| Crystal | Symmetry | Method | Volume [Å³ per atom] |
|---|---|---|---|
| FeNb5O14 | P1, #1 | DFT (r2SCAN) | 13.7 |
| Sn3O2 | P21, #4 | r²SCAN+rVV10 | 21.1 |